Calculated properties

perovskite BaHfS₃ / r²SCAN / effective mass of electrons along the crystallographic b axis 0.25 m_e / effective electron mass in the a direction 0.51 m_e / electron effective mass along the c axis 0.57 m_e